Calculated properties

crystal & symmetry & case & method & remark & result \\
\hline
CaIn$_{6}$Ga intermetallic & P4/mmm & neutral interstitial boron, 32-atom host supercell, chemical potentials taken from the elemental phases & r2SCAN+SOC & - & formation energy E$_{f}$ 1.63 eV \\
titanium germanide (Ti$_{5}$Ge) & Cmmm & (100) facet, t$_{film}$ = 3.9 Å & r2SCAN & - & calculated band gap 0.00 eV \\
NbPt$_{7}$ intermetallic & C2/m & neutral niobium on the platinum site (next to 12 Pt), platinum-rich, 32 atoms/cell & OFR2 & doubtful: it includes the strain energy of another functional's geometry & formation energy E$_{f}$ 0.74 eV \\
lanthanum ruthenium aluminum oxide (La$_{2}$RuAlO$_{6}$) & R-3 & (11-20) facet, t$_{film}$ = 11.1 Å & PBEsol & - & density of states N(E) averaged over approximately E$_{F}$ ± 0.2 eV 0.417 states/eV per atom; near-E$_{F}$ spin polarization -89.74 %; maximum site-projected spin moment 0.643 Bohr magnetons \\
iridium platinum palladium germanide (IrPtPd$_{2}$Ge$_{4}$) & Pm & - & PET-OMAD-S (machine-learned potential) & - & B$_{0}$ 155 GPa \\
Pt$_{4}$AuSn intermetallic & P2$_{1}$/m & - & PBEsol & - & Debye temperature (elastic) 213.7 K \\
Hf2VS4Se2 & C2/m & - & rVV10 & without LO-TO splitting & highest Γ-point phonon frequency 309 cm^-1 \\
Mg$_{3}$Pd$_{2}$Ag$_{3}$ intermetallic & P-62m & neutral magnesium monovacancy, 24-atom supercell & r2SCAN & - & density of states N(E) averaged over approximately E$_{F}$ ± 0.4 eV 0.305 states/eV per atom \\
scandium selenide (Sc$_{5}$Se$_{4}$) & I4/m & bromine atom occupying a selenium lattice site, 1 of 12 replaced & r2SCAN+SOC & doubtful: it includes the strain energy of another functional's geometry & substitutional energy 1.51 eV \\
thallium vanadium fluoride (Tl$_{2}$VF$_{6}$) & Fm-3m & - & r2SCAN+rVV10 & - & near-E$_{F}$ spin polarization 100 %; maximum site-projected spin moment 0.887 Bohr magnetons \\
TaSnS3Se & P3m1 & neutral S vacancy (site 2 of 3), 24-atom cell, from the pure elements & r2SCAN+D3(BJ) & - & formation energy E$_{f}$ 2.06 eV \\
sodium magnesium tin selenide (Na$_{2}$MgSnSe$_{4}$) & I-4 & - & HSE06 & - & calculated band gap 2.66 eV \\
CaMnF6 & C2/m & (010) surface, 11.4 Å film & HSE06 & - & electron affinity 5.72 eV \\
CsLiPbSe2 & - & (001) film, about 10 Å thick (on the ordered crystal's own axes), with K for the outermost Cs & HSE06 & - & E$_{vac}$ − E$_{VBM}$ 4.46 eV \\
calcium magnesium palladium arsenide (Ca$_{2}$MgPd$_{3}$As$_{4}$) & P-4m2 & gold atom occupying a palladium lattice site (4-fold site), 1 of 12 replaced & r2SCAN & - & lattice constant a 4.261 Å; c-axis lattice parameter 10.88 Å; mean dopant–neighbour distance over the 4 closest atoms 2.713 Å; relative variation of the volume per atom 0.682 % \\
mitrofanovite Pt$_{3}$Te$_{4}$ & - & iodine atom occupying a tellurium lattice site (site 2 of 2), 1 of 16 replaced & r2SCAN+D3(BJ) & - & substitutional energy 0.46 eV \\